{"compound": "pseudomorphic Cu/Au(100)", "method": "rev-vdW-DF2", "remark": "the same calculation in r2SCAN+rVV10 missed its lab check on wetting", "energy per atom to add monolayer 1 from the unstrained bulk metal (negative if it wets) [eV]": 0.28, "energy per atom to add monolayer 2 from the unstrained bulk metal [eV]": 0.06, "energy per atom to add monolayer 3 from the unstrained bulk metal [eV]": 0.05, "change in surface energy from the first monolayer, against the bulk metal [J/m²]": 0.52, "binding energy per atom of the first monolayer against free atoms (positive if bound) [eV]": 3.32, "energy per atom to bury the first monolayer under the substrate's top layer [eV]": -0.47}
{"compound": "pseudomorphic Os/Pt(111)", "method": "r²SCAN+rVV10", "remark": "this method missed its lab check on wetting; the slab's magnetism may be an artefact", "energy per atom to add monolayer 1 from the unstrained bulk metal (negative if it wets) [eV]": 0.97, "energy per atom to add monolayer 2 from the unstrained bulk metal [eV]": -0.24, "energy per atom to add monolayer 3 from the unstrained bulk metal [eV]": -0.02, "change in surface energy from the first monolayer, against the bulk metal [J/m²]": 2.34, "binding energy per atom of the first monolayer against free atoms (positive if bound) [eV]": 7.59, "energy per atom to bury the first monolayer under the substrate's top layer [eV]": -0.68}
{"compound": "pseudomorphic Os/Au(100)", "method": "rev-vdW-DF2", "remark": "the same calculation in r2SCAN+rVV10 missed its lab check on wetting", "energy per atom to add monolayer 1 from the unstrained bulk metal (negative if it wets) [eV]": 2.92, "energy per atom to add monolayer 2 from the unstrained bulk metal [eV]": -0.76, "energy per atom to add monolayer 3 from the unstrained bulk metal [eV]": 1.07, "change in surface energy from the first monolayer, against the bulk metal [J/m²]": 5.47, "binding energy per atom of the first monolayer against free atoms (positive if bound) [eV]": 5.79, "energy per atom to bury the first monolayer under the substrate's top layer [eV]": -0.99}
{"compound": "pseudomorphic Hf on W(100)", "method": "r²SCAN+rVV10", "remark": "this method missed its lab check on wetting; the slab's magnetism may be an artefact", "energy per atom to add monolayer 1 from the unstrained bulk metal (negative if it wets) [eV]": -1.69, "energy per atom to add monolayer 2 from the unstrained bulk metal [eV]": 0.16, "energy per atom to add monolayer 3 from the unstrained bulk metal [eV]": 0.11, "change in surface energy from the first monolayer, against the bulk metal [J/m²]": -2.72, "binding energy per atom of the first monolayer against free atoms (positive if bound) [eV]": 8.38, "energy per atom to bury the first monolayer under the substrate's top layer [eV]": 2.02}